{"compound": "orthorhombic CaZrO3 (001)/cubic Ge (110) interface, coincidence cell 2", "method": "r²SCAN+rVV10", "work of separation [J/m²]": 1.33, "shortest distance across [Å]": 1.91, "interface dipole [eV]": -1.70}
{"compound": "orthorhombic zinc tin nitride", "space_group": "Pna21, #33", "method": "HSE06", "calculated least direct gap [eV]": 1.34, "calculated band gap with spin-orbit coupling [eV]": 1.34}
{"compound": "cubic Ca (100)/orthorhombic antiperovskite Ba3GeO (010) interface", "method": "r²SCAN+rVV10", "remark": "this method failed a lab check: work of separation", "work of separation [J/m²]": 0.859}
{"compound": "tetragonal MnAl (101)/hexagonal Ru (0001) interface", "method": "r²SCAN+rVV10", "work of separation [J/m²]": 5.03, "shortest distance across [Å]": 2.64, "contact potential [eV]": -0.537}
{"compound": "monoclinic LaTaO4 (100) with an orthorhombic YGe (001) overlayer", "method": "r²SCAN+rVV10 with HSE06 band edges", "remark": "this method failed a lab check: a barrier's change between two metals on one substrate", "electron barrier [eV]": 0.289, "hole barrier [eV]": 4.71}
{"compound": "monoclinic CuAl (001)/tetragonal ThOS (001) interface", "method": "r²SCAN+rVV10", "remark": "this method failed a lab check: work of separation", "work of separation [J/m²]": 1.16}
{"compound": "WSTe/SnS van der Waals heterostructure", "method": "r²SCAN+rVV10 with HSE06 band edges", "remark": "this method failed a lab check: barrier for holes", "hole barrier from the lower sheet into the upper [eV]": -0.414}
{"compound": "α-Ti3SiC2 (0001)/hexagonal WC (10-11) interface, coincidence cell 2", "method": "r²SCAN+rVV10", "work of separation [J/m²]": 4.72, "shortest distance across [Å]": 2.34, "contact potential [eV]": 0.482}
{"compound": "tetragonal TaP (101)/monoclinic ZrTe3 (001) interface", "method": "r²SCAN+rVV10", "work of separation [J/m²]": 0.973, "shortest distance across [Å]": 2.72, "contact potential [eV]": -0.249}
{"compound": "cubic MgSe (100)/perovskite YCrO3 (001) stack", "method": "r²SCAN+rVV10 with HSE06 band edges", "valence offset (film less substrate) [eV]": 1.05, "conduction offset (film less substrate) [eV]": -0.845}
{"compound": "orthorhombic Sr3P4 (010)/tetragonal SnO2 (101) interface", "method": "r²SCAN+rVV10", "work of separation [J/m²]": 1.33, "shortest distance across [Å]": 2.36, "interface dipole [eV]": -1.96}
{"compound": "P-3m1 Ge2Sb2Te5(0001) on Fm-3m MgO(100)", "method": "r²SCAN+rVV10", "work of separation [J/m²]": 0.325, "shortest distance across [Å]": 3.42, "interface dipole [eV]": 0.0864}
{"compound": "monoclinic ordered Ba0.5Ca0.5I2", "space_group": "P2/c, #13", "method": "r²SCAN+rVV10", "volume [Å³/atom]": 43.4}
{"compound": "rhombohedral TlBiTe2 (10-14)/cubic Si (110) interface", "method": "r²SCAN+rVV10", "work of separation [J/m²]": 1.22, "shortest distance across [Å]": 2.54, "interface dipole [eV]": -0.843}
{"compound": "rock-salt MgO (100)/monoclinic As2Se3 (010) stack", "method": "r²SCAN+rVV10 with HSE06 band edges", "valence offset (film less substrate) [eV]": -0.778, "conduction offset (film less substrate) [eV]": 3.95}
{"compound": "tetragonal Na2HgO2 (001)/hexagonal ZnO (10-10) interface", "method": "r²SCAN+rVV10", "work of separation [J/m²]": 0.886, "shortest distance across [Å]": 2.06, "interface dipole [eV]": -2.44}